The magnesium–carbon complex (Mg_Hf–C_O) in monoclinic hafnia (charge -1, spin 1/2, on the O site with 3 Hf at a mean 2.08 Å, about C1 symmetry, nucleus: O with 4 Hf at 2.15 to 2.22 Å, 2.65 Å from the atom with the most spin) was studied in HSE06 (remark: this charge is never the stable one), where its ¹⁷O isotropic hyperfine coupling constant equals -16.0 MHz, its ¹⁷O anisotropic hfi parameter (A∥ − a)/2 equals -5.17 MHz, its Voronoi spin population of the atom equals 0.033 electrons, its net s-electron spin within the atom's projector augmented-wave sphere equals 0.002 electrons and its p contribution to the site's PAW-sphere spin magnetisation equals 0.023 electrons.

A substitutional chromium impurity at the zirconium site (Cr_Zr) in monoclinic zirconium dioxide (charge 0, spin 1, about C1 symmetry, nucleus: O with 1 Cr at 1.80 Å and 2 Zr at 2.15 to 2.20 Å, 1.8 Å from the atom with the most spin) was studied in r2SCAN on HSE06 geometries (remark: in a test radical the isotropic part was over 25% off the all-electron value), where its ¹⁷O isotropic hyperfine coupling constant equals 4.15 MHz and its ¹⁷O anisotropic hfi parameter (A∥ − a)/2 equals -5.99 MHz.